Relaxed structures from a DFT study of As on Al's site at the Al core of the 90° Shockley partial in AlAs (F-43m)

They can include metastable forms and reference structures, such as a clean host or a free molecule. Learned potentials proposed many of the starting structures, and made any amorphous part.

The defect in the dipole's cell (Al287As289, charge +3, net moment 1 μB), relaxed in r2SCAN:
576
Lattice="19.6482 -19.728 0.0167 22.0094 19.728 -0.0284 0 0 16.0645" pbc="T T T"
As 15.68 -13.556 0.01
Al 18.004 -12.732 0.01
As 10.991 -10.273 0.023
As 17.978 -10.269 0.009
Al 20.299 -9.447 0.008
As 20.341 -6.985 0.01
As 27.23 -6.994 0.005
Al 15.721 -6.156 0.004
Al 22.661 -6.158 0.006
Al 29.54 -6.21 0.025
Al 8.616 -6.149 0.018
As 8.53 -3.67 0.014
As 15.85 -3.693 0.003
As 22.793 -3.695 0.005
As 29.607 -3.745 0.02
Al 3.808 -2.877 0.005
Al 18.217 -2.871 0.008
Al 25.116 -2.862 -0.004
As 3.463 -0.42 0.04
As 18.556 -0.425 0.018
Al 20.889 0.425 -0.005
Al 7.87 0.463 0.01
As 35.478 2.832 0.009
As 21.193 2.875 0.002
As 14.42 3.004 0.004
Al 23.527 3.714 -0.002
Al 37.8 3.71 -0.016
Al 16.711 3.766 0.005
As 30.653 6.113 0.039
As 16.754 6.201 0.009
As 23.635 6.172 0.002
Al 19.057 7.006 0.002
Al 25.967 6.985 0.007
Al 32.99 6.962 0.004
As 12.156 9.428 -0.011
As 19.068 9.455 0.008
As 26.002 9.451 0.001
Al 14.462 10.223 0.03
Al 21.37 10.282 -0.003
Al 28.329 10.268 0.012
As 21.325 12.742 -0.008
As 28.304 12.742 -0.006
Al 16.724 13.484 -0.002
Al 23.631 13.561 -0.013
Al 18.887 16.829 -0.024
Al 30.637 3.63 0.1
As 14.432 12.666 0.075
Al 31.924 -3.017 0.232
Al 13.994 0.61 0.244
As 32.482 -0.609 0.746
Al 11.655 0.666 1.324
As 34.784 -0.617 1.749
As 12.253 -3.565 1.867
As 28.849 -0.473 1.944
Al 24.368 0.429 1.939
As 10.985 2.965 1.909
As 16.982 -16.842 2.01
Al 19.291 -16.01 2.014
As 19.174 -13.555 2.015
As 26.068 -13.52 1.995
Al 14.478 -12.763 2.02
Al 21.479 -12.729 2.013
As 14.476 -10.278 2.016
As 21.451 -10.273 2.012
As 28.341 -10.272 1.994
Al 16.813 -9.45 2.019
Al 30.656 -9.516 2.011
Al 9.829 -9.419 2.034
Al 23.755 -9.442 2.013
As 30.646 -7.086 2.016
As 16.856 -6.978 2.025
As 23.789 -6.988 2.012
As 9.844 -6.918 2.022
Al 19.196 -6.161 2.019
Al 26.098 -6.179 2.009
Al 12.189 -6.073 1.958
As 5.027 -3.683 2.02
As 19.33 -3.698 2.026
As 26.197 -3.719 2.004
Al 35.153 -3.048 2.018
Al 21.672 -2.861 2.01
Al 28.504 -2.931 2.019
Al 14.706 -2.829 1.993
As 22.012 -0.41 1.995
Al 4.619 0.433 2.036
Al 39.33 0.435 1.963
As 4.227 2.873 1.997
As 17.763 2.87 2.018
As 24.692 2.877 1.996
Al 34.2 3.583 2.021
Al 20.074 3.707 2.015
Al 27.061 3.679 2.005
Al 6.472 3.772 1.97
Al 13.255 3.835 1.971
As 27.141 6.148 2.011
As 34.151 6.08 2.003
As 20.176 6.164 2.012
As 13.304 6.254 2.007
Al 8.712 7.024 1.953
Al 15.619 7.004 2.018
Al 22.489 6.998 2.01
As 15.617 9.441 2.034
As 29.515 9.442 2.021
As 22.521 9.46 2.008
Al 17.916 10.259 2.017
Al 24.839 10.282 2.008
As 17.872 12.711 2.017
As 24.809 12.749 1.999
Al 20.161 13.548 2.002
Al 27.128 13.574 2.003
As 20.043 16.008 1.985
Al 22.327 16.848 1.98
As 22.01 19.306 1.974
Al 32.937 -6.304 2.125
Al 7.35 -2.844 2.057
As 7.028 -0.379 2.13
As 15.212 -0.421 2.097
Al 17.514 0.416 2.055
Al 29.486 6.953 2.051
As 31.768 2.782 2.155
As 32.894 -3.869 2.268
Al 31.08 0.412 2.479
As 11.638 -0.373 3.647
Al 11.149 -2.79 3.929
As 38.129 -0.422 3.915
Al 27.699 0.416 3.9
Al 35.745 0.418 3.884
Al 9.892 3.833 3.931
As 20.446 -16.851 4.02
Al 22.734 -16.01 4.023
As 15.678 -13.562 4.024
As 22.63 -13.561 4.02
Al 18.003 -12.737 4.022
Al 24.92 -12.728 4.016
As 10.992 -10.281 4.035
As 17.98 -10.275 4.022
As 24.886 -10.284 4.017
Al 20.301 -9.453 4.021
Al 27.188 -9.486 4.007
Al 13.314 -9.407 4.015
As 27.187 -7.051 4.015
As 20.343 -6.993 4.022
As 13.337 -6.909 3.996
Al 29.503 -6.335 4.024
Al 22.66 -6.161 4.019
Al 8.676 -6.054 4.033
Al 15.7 -6.129 4.03
As 29.493 -3.917 4.009
As 36.289 -3.77 4.048
As 15.799 -3.659 4.042
As 22.786 -3.703 4.015
As 8.698 -3.53 4.031
Al 3.794 -2.885 4.021
Al 18.188 -2.856 4.03
Al 25.105 -2.877 4.009
As 3.465 -0.427 4.008
As 25.395 -0.422 3.981
Al 1.131 0.427 3.993
Al 20.908 0.423 4.032
As 28.213 2.838 4.035
As 14.311 2.877 3.966
As 21.205 2.874 4.018
As 35.458 2.86 4.008
As 7.605 3.026 3.996
Al 16.627 3.697 4.013
Al 23.538 3.709 4.008
Al 37.798 3.703 3.985
As 16.721 6.151 4.024
As 23.646 6.173 4.013
As 9.864 6.257 3.958
Al 12.168 7.038 4.012
Al 19.03 6.976 4.019
Al 25.977 6.994 4.015
Al 32.991 6.953 4.018
As 19.056 9.431 4.02
As 12.155 9.465 4.02
As 26.02 9.468 4.012
Al 14.472 10.218 4.05
Al 21.359 10.268 4.016
Al 28.35 10.301 4.022
As 21.319 12.729 4.009
As 28.354 12.793 4.006
Al 16.727 13.503 4.033
Al 23.623 13.553 4.004
As 23.503 16.014 3.99
Al 18.886 16.852 3.984
As 18.554 -0.412 4.09
Al 14.012 0.422 4.051
As 30.648 6.107 4.082
As 14.452 12.65 4.093
Al 7.948 0.636 4.181
Al 30.623 3.624 4.151
Al 31.704 -3.042 4.271
As 31.187 -0.624 4.805
Al 10.487 0.658 5.522
As 28.875 -0.619 5.78
As 34.812 -0.48 5.924
Al 39.309 0.424 5.933
As 10.976 2.996 5.94
As 16.964 -16.85 6.023
Al 19.28 -16.02 6.027
As 19.167 -13.563 6.032
As 26.071 -13.518 6.032
Al 14.511 -12.719 6.032
Al 21.475 -12.738 6.03
As 21.444 -10.282 6.03
As 28.341 -10.261 6.017
As 14.488 -10.244 6.023
Al 23.749 -9.455 6.025
Al 30.652 -9.488 6.045
Al 9.828 -9.421 6.043
Al 16.825 -9.44 6.028
As 16.867 -6.976 6.025
As 23.776 -7.004 6.028
As 9.84 -6.923 6.039
Al 19.204 -6.161 6.029
Al 26.085 -6.211 6.026
Al 12.183 -6.074 6.02
As 26.158 -3.761 6.024
As 5.015 -3.705 6.021
As 19.337 -3.702 6.026
As 12.239 -3.573 6.011
Al 28.468 -3.039 6.007
Al 7.332 -2.855 6.022
Al 21.678 -2.865 6.025
Al 35.13 -2.943 6.037
As 22.022 -0.417 6.033
Al 4.517 0.435 6.027
Al 24.347 0.44 6.008
As 4.229 2.884 6.013
As 17.735 2.866 6.024
As 24.676 2.886 6.023
Al 20.061 3.697 6.02
Al 27.032 3.702 6.021
Al 6.487 3.772 6.033
Al 13.294 3.753 5.99
As 13.294 6.193 6.008
As 20.171 6.157 6.025
As 27.131 6.165 6.03
As 34.198 6.161 6.025
Al 8.714 7.033 5.978
Al 15.604 6.984 6.034
Al 22.487 6.989 6.02
As 22.52 9.452 6.022
As 29.509 9.456 6.036
Al 17.915 10.243 6.029
Al 24.838 10.272 6.02
As 17.881 12.691 6.029
As 24.804 12.738 6.011
Al 20.163 13.553 6.015
Al 27.122 13.558 6.01
As 20.045 16.017 5.995
Al 22.332 16.855 5.996
As 22.023 19.316 5.968
As 30.644 -7.056 6.054
Al 32.947 -6.293 6.112
Al 14.656 -2.801 6.062
As 6.835 -0.418 6.079
Al 17.351 0.425 6.074
Al 34.278 3.696 6.051
Al 29.474 6.975 6.066
As 15.613 9.426 6.055
As 32.912 -3.855 6.198
As 14.933 -0.346 6.185
As 31.947 2.834 6.174
Al 32.598 0.456 6.488
As 10.211 -0.416 7.722
Al 10.847 -2.816 7.933
Al 27.94 0.421 7.916
Al 35.967 0.399 7.884
As 20.445 -16.853 8.035
Al 22.734 -16.014 8.037
As 15.68 -13.554 8.041
As 22.636 -13.558 8.037
Al 18.004 -12.731 8.041
Al 24.92 -12.697 8.031
As 17.978 -10.268 8.04
As 24.901 -10.252 8.034
Al 13.32 -9.423 8.037
Al 20.3 -9.447 8.038
Al 27.207 -9.444 8.025
As 20.341 -6.985 8.04
As 27.231 -6.995 8.036
As 13.359 -6.936 8.017
Al 15.717 -6.15 8.034
Al 22.661 -6.158 8.037
Al 8.611 -6.149 8.048
As 36.282 -3.794 8.025
As 8.528 -3.68 8.048
As 15.845 -3.689 8.027
As 22.793 -3.695 8.035
Al 3.819 -2.874 8.038
Al 18.212 -2.869 8.037
Al 25.116 -2.863 8.026
As 18.546 -0.423 8.034
As 25.554 -0.417 7.955
As 38.273 -0.434 7.969
Al 1.128 0.423 8.028
Al 20.882 0.425 8.019
As 35.478 2.833 8.041
As 7.632 2.896 8.011
As 21.191 2.875 8.03
As 28.244 2.86 8.006
As 14.401 3.009 8.026
Al 23.525 3.714 8.028
Al 37.801 3.711 8.015
Al 9.867 3.82 7.955
Al 16.697 3.763 8.037
As 9.857 6.244 7.983
As 16.755 6.2 8.042
As 23.634 6.172 8.034
Al 12.169 7.01 8.013
Al 19.057 7.006 8.036
Al 25.966 6.984 8.039
Al 32.99 6.966 8.037
As 12.16 9.439 8.024
As 26 9.45 8.034
As 19.07 9.456 8.04
Al 21.372 10.283 8.03
Al 28.327 10.267 8.044
As 21.328 12.744 8.024
As 28.301 12.739 8.026
Al 16.726 13.487 8.03
Al 23.635 13.565 8.02
As 23.521 16.028 8.005
Al 18.889 16.83 8.007
As 10.991 -10.269 8.055
Al 29.541 -6.21 8.057
As 29.607 -3.745 8.052
As 3.495 -0.415 8.073
Al 7.94 0.444 8.073
Al 30.637 3.631 8.132
As 30.653 6.114 8.072
Al 14.465 10.23 8.063
As 14.434 12.672 8.108
Al 31.924 -3.017 8.264
Al 13.988 0.613 8.31
As 32.481 -0.609 8.778
Al 11.631 0.67 9.387
As 34.784 -0.616 9.78
As 12.255 -3.535 9.912
As 10.98 2.978 9.94
As 16.983 -16.842 10.041
Al 19.291 -16.01 10.043
As 19.174 -13.555 10.045
As 26.068 -13.523 10.03
Al 21.48 -12.728 10.041
As 14.476 -10.276 10.045
As 21.451 -10.273 10.043
As 28.338 -10.26 10.032
Al 30.656 -9.512 10.044
Al 16.813 -9.449 10.049
Al 23.755 -9.442 10.041
As 23.789 -6.988 10.043
Al 19.197 -6.161 10.049
Al 26.098 -6.178 10.04
Al 12.189 -6.056 10.001
As 26.196 -3.719 10.035
Al 21.674 -2.86 10.039
Al 14.719 -2.833 10.027
As 28.849 -0.472 9.976
As 22.012 -0.409 10.02
Al 24.369 0.429 9.967
Al 39.331 0.435 9.991
As 4.229 2.873 10.032
As 17.768 2.869 10.043
As 24.693 2.878 10.026
Al 20.078 3.709 10.044
Al 27.062 3.68 10.036
Al 6.476 3.766 9.984
Al 13.254 3.836 9.998
As 27.142 6.149 10.042
As 34.151 6.081 10.035
As 20.178 6.165 10.045
As 13.305 6.256 10.038
Al 8.705 7.039 9.984
Al 15.62 7.005 10.048
Al 22.49 7 10.043
As 22.523 9.462 10.041
Al 17.917 10.26 10.049
Al 24.84 10.284 10.04
As 17.873 12.711 10.049
As 24.812 12.752 10.032
Al 20.162 13.549 10.034
Al 27.131 13.579 10.034
As 20.044 16.009 10.017
Al 22.329 16.849 10.011
As 22.012 19.306 9.997
Al 14.477 -12.761 10.051
Al 9.83 -9.414 10.067
As 30.646 -7.083 10.051
As 16.857 -6.977 10.053
As 9.846 -6.911 10.055
As 5.034 -3.677 10.056
As 19.331 -3.697 10.052
Al 35.153 -3.048 10.05
Al 28.503 -2.93 10.051
Al 7.356 -2.828 10.083
As 15.24 -0.43 10.13
Al 4.639 0.435 10.083
Al 17.536 0.413 10.085
Al 34.2 3.584 10.052
Al 29.487 6.955 10.083
As 15.618 9.442 10.066
As 29.517 9.445 10.053
Al 32.938 -6.302 10.158
As 7.056 -0.36 10.201
As 31.767 2.782 10.187
As 32.894 -3.868 10.301
Al 31.08 0.413 10.511
As 11.748 -0.371 11.743
As 38.128 -0.422 11.943
Al 27.698 0.417 11.932
Al 35.744 0.418 11.915
Al 9.862 3.857 11.918
Al 24.913 -12.723 12.042
As 24.883 -10.28 12.048
Al 27.184 -9.479 12.042
Al 13.316 -9.41 12.046
As 27.185 -7.046 12.05
As 13.342 -6.911 12.027
Al 22.66 -6.16 12.049
As 29.492 -3.916 12.042
As 22.786 -3.701 12.046
Al 25.105 -2.876 12.04
Al 11.142 -2.807 11.985
As 3.447 -0.428 12.032
As 25.393 -0.42 12.012
Al 1.119 0.427 12.02
As 14.335 2.881 11.985
As 21.21 2.875 12.048
As 35.457 2.859 12.039
As 7.587 3.041 12.038
Al 16.651 3.701 12.043
Al 23.542 3.711 12.039
Al 37.798 3.703 12.015
As 23.649 6.174 12.045
As 9.86 6.272 11.996
Al 12.169 7.036 12.04
Al 25.979 6.996 12.047
As 26.022 9.47 12.045
Al 21.359 10.268 12.049
As 21.318 12.729 12.042
As 28.356 12.796 12.039
Al 23.622 13.552 12.037
As 23.5 16.013 12.022
Al 18.885 16.851 12.015
As 20.442 -16.85 12.051
Al 22.729 -16.007 12.052
As 15.679 -13.563 12.053
As 22.625 -13.559 12.051
Al 18.003 -12.737 12.052
As 10.993 -10.28 12.067
As 17.98 -10.275 12.052
Al 20.301 -9.452 12.051
As 20.343 -6.992 12.052
Al 29.502 -6.333 12.058
Al 8.679 -6.054 12.067
Al 15.706 -6.135 12.062
As 36.289 -3.771 12.08
As 15.813 -3.665 12.073
As 8.693 -3.522 12.07
Al 3.789 -2.884 12.051
Al 18.2 -2.858 12.061
As 18.575 -0.414 12.121
Al 14.108 0.433 12.105
Al 20.923 0.424 12.063
As 28.213 2.839 12.066
As 30.648 6.107 12.114
As 16.723 6.153 12.056
Al 19.033 6.978 12.052
Al 32.991 6.953 12.05
As 19.056 9.432 12.053
As 12.154 9.463 12.054
Al 14.472 10.216 12.081
Al 28.352 10.303 12.053
As 14.452 12.648 12.125
Al 16.727 13.501 12.065
Al 30.623 3.624 12.183
Al 31.703 -3.041 12.303
Al 7.915 0.666 12.288
As 31.187 -0.623 12.838
As 10.315 0.668 13.446
As 28.874 -0.618 13.813
As 10.963 2.997 13.936
As 12.265 -3.586 14.037
Al 28.467 -3.037 14.04
As 34.813 -0.48 13.955
Al 24.35 0.441 14.042
Al 39.302 0.423 13.964
As 4.216 2.885 14.045
Al 13.339 3.714 14.024
As 13.273 6.16 14.038
Al 8.703 7.037 14.014
As 24.802 12.736 14.043
Al 20.159 13.549 14.047
Al 27.119 13.554 14.042
As 20.04 16.013 14.027
Al 22.326 16.853 14.027
As 22.012 19.314 13.996
As 16.961 -16.851 14.055
Al 19.276 -16.02 14.059
As 19.164 -13.562 14.064
As 26.058 -13.503 14.065
Al 14.513 -12.723 14.063
Al 21.472 -12.736 14.062
As 21.442 -10.28 14.063
As 28.339 -10.258 14.051
As 14.492 -10.25 14.052
Al 23.746 -9.452 14.057
Al 30.651 -9.489 14.078
Al 9.829 -9.424 14.076
Al 16.827 -9.443 14.061
As 30.643 -7.057 14.087
As 16.871 -6.979 14.059
As 23.774 -7.001 14.061
As 9.843 -6.923 14.073
Al 32.946 -6.294 14.144
Al 19.207 -6.162 14.061
Al 26.083 -6.208 14.06
Al 12.191 -6.092 14.055
As 26.157 -3.759 14.057
As 5.005 -3.71 14.053
As 19.342 -3.703 14.061
Al 7.316 -2.858 14.057
Al 21.682 -2.865 14.059
Al 35.129 -2.944 14.069
Al 14.687 -2.806 14.095
As 6.771 -0.431 14.11
As 22.026 -0.417 14.07
Al 4.472 0.432 14.06
Al 17.393 0.423 14.113
As 17.75 2.867 14.057
As 24.677 2.887 14.056
Al 20.073 3.699 14.053
Al 27.033 3.702 14.053
Al 34.278 3.695 14.083
Al 6.463 3.793 14.065
As 20.174 6.158 14.057
As 27.132 6.166 14.062
As 34.199 6.159 14.057
Al 15.595 6.967 14.066
Al 22.49 6.99 14.053
Al 29.475 6.975 14.099
As 15.604 9.411 14.087
As 22.52 9.451 14.054
As 29.51 9.457 14.068
Al 17.909 10.234 14.062
Al 24.838 10.271 14.052
As 17.876 12.684 14.061
As 32.912 -3.856 14.23
As 14.992 -0.356 14.226
As 31.946 2.834 14.206
Al 32.598 0.456 14.52
As 10.161 -0.409 15.714
Al 10.869 -2.858 15.943
Al 27.94 0.421 15.949
Al 35.967 0.398 15.917
As 13.367 -6.953 16.047
As 25.555 -0.416 15.99
As 38.273 -0.434 16.004
As 7.605 2.906 16.038
As 28.243 2.86 16.039
Al 9.847 3.792 16.017
As 9.858 6.22 16
Al 12.168 6.998 16.049
As 23.513 16.024 16.037
As 20.438 -16.853 16.068
Al 22.726 -16.011 16.072
As 22.631 -13.556 16.07
Al 24.912 -12.69 16.068
As 24.898 -10.247 16.067
Al 13.324 -9.435 16.067
Al 27.205 -9.443 16.06
As 36.281 -3.797 16.057
Al 1.107 0.421 16.061
